Simulation summary

crystal; space group; case; method; result
CaCuCrS3 (10-1); P21/m; outermost layer Ca, subsurface S; DFT-r2SCAN; Ca surface-atom displacement along the outward normal, referenced to the slab center -0.46 Å
In2ZrF6 (110); C2/m; outermost layer In, subsurface F; r2SCAN+rVV10; In surface-atom displacement along the outward normal, referenced to the slab center -0.43 Å
L12 NbRh3 (110); -; outermost layer a half-occupied layer of Rh, subsurface NbRh; DFT-r2SCAN; Rh surface-atom displacement along the outward normal, referenced to the slab center -0.14 Å
reidite (zirconium silicate); -; (101) surface plane, outermost layer O, subsurface Si, O, O and ZrO; DFT-r2SCAN; O surface-atom displacement along the outward normal, referenced to the slab center 0.01 Å
Ga(SO4)F (001); P-1; outermost layer a half-occupied layer of Ga, subsurface O; DFT-r2SCAN; Ga surface-atom displacement along the outward normal, referenced to the slab center -1.57 Å
Bi2CuO4; P4/ncc; (001) surface, ending in CuO4 over 4 Bi; DFT-r2SCAN; "O surface-atom displacement along the outward normal, referenced to the slab center -0.18 Å; Cu surface-atom displacement along the outward normal, referenced to the slab center -0.07 Å"
CdInPS; R3m; (11-20) surface, ending in CdInPS over CdInPS; r2SCAN+rVV10; "Cd surface-atom displacement along the outward normal, referenced to the slab center -0.44 Å; In surface-atom displacement along the outward normal, referenced to the slab center -0.46 Å; P surface-atom displacement along the outward normal, referenced to the slab center 0.30 Å; S surface-atom displacement along the outward normal, referenced to the slab center 0.07 Å"
Sr2Pb2EuCu3O8 (101); P4/mmm; outermost layer 0.5 O (out of CuO2), subsurface a half-occupied layer of Cu, CuO1.5 (out of CuO2) and O; DFT-r2SCAN; O surface-atom displacement along the outward normal, referenced to the slab center -0.43 Å
Ca5Ag2Ga (001); I4/mcm; outermost layer a half-occupied layer of Ga, subsurface 2 Ca; DFT-r2SCAN; Ga surface-atom displacement along the outward normal, referenced to the slab center -0.75 Å
NiCoAsO6 (0001); P-31c; outermost layer a half-occupied layer of Ni, subsurface 3 O; DFT-r2SCAN; Ni surface-atom displacement along the outward normal, referenced to the slab center -0.52 Å
Y2MnCrO6; P21/c; (010) surface, ending in 2 O over Y, pattern: 2 of 2 that end so; r2SCAN+U; O surface-atom displacement along the outward normal, referenced to the slab center -0.22 Å
La5Zn2Sn; I4/mcm; (001) surface, ending in half a plane of Sn over 2 La; DFT-r2SCAN; Sn surface-atom displacement along the outward normal, referenced to the slab center -0.13 Å
beta-copper(I) iodide (01-11); P-3m1; outermost layer Cu, subsurface I; r2SCAN+rVV10; Cu surface-atom displacement along the outward normal, referenced to the slab center -1.06 Å
CaNi5Si2 (103); Immm; outermost layer Si, subsurface 2 Ni; DFT-r2SCAN; Si surface-atom displacement along the outward normal, referenced to the slab center -0.02 Å
TmOsB4 (041); Pbam; outermost layer 2 B, subsurface B; DFT-r2SCAN; B surface-atom displacement along the outward normal, referenced to the slab center -0.16 Å
elpasolite cesium sodium yttrium chloride (100); -; outermost layer a half-occupied layer of Cs2Cl2, subsurface NaYCl4; r2SCAN+rVV10; "Cl surface-atom displacement along the outward normal, referenced to the slab center 0.09 Å; Cs surface-atom displacement along the outward normal, referenced to the slab center -0.35 Å"
SrBiS2F (100); P4/nmm; outermost layer SrBiS2F, subsurface SrBiS2F; r2SCAN+rVV10; "Sr surface-atom displacement along the outward normal, referenced to the slab center -0.22 Å; Bi surface-atom displacement along the outward normal, referenced to the slab center -0.15 Å; F surface-atom displacement along the outward normal, referenced to the slab center 0.14 Å"
Ti5Ge4 (100); Pnma; outermost layer Ge, subsurface 2 Ti and 2 Ti; DFT-r2SCAN; Ge surface-atom displacement along the outward normal, referenced to the slab center 0.08 Å
Li2LaTa2O7 (101); I4/mmm; outermost layer a half-occupied layer of La, subsurface O; DFT-r2SCAN; La surface-atom displacement along the outward normal, referenced to the slab center -0.28 Å
GdAl (110); Cmcm; outermost layer Gd, subsurface Al; DFT-r2SCAN; Gd surface-atom displacement along the outward normal, referenced to the slab center -0.27 Å
Pb2HgCrO6 (001); P-1; outermost layer O, subsurface PbO; r2SCAN+rVV10; O surface-atom displacement along the outward normal, referenced to the slab center -0.13 Å
Ti2WO6 (10-10); P-31m; outermost layer TiO2, subsurface WO2; DFT-r2SCAN; "Ti surface-atom displacement along the outward normal, referenced to the slab center -0.20 Å; O surface-atom displacement along the outward normal, referenced to the slab center -0.03 Å"
VB3 (10-14); R-3m; outermost layer B, subsurface V, B and B; DFT-r2SCAN; B surface-atom displacement along the outward normal, referenced to the slab center -0.12 Å
Cs2MgCl4; Pnma; (100) surface, ending in Cs over 2 Cl, Cl, Mg and Cs; r2SCAN+rVV10; Cs surface-atom displacement along the outward normal, referenced to the slab center 0.03 Å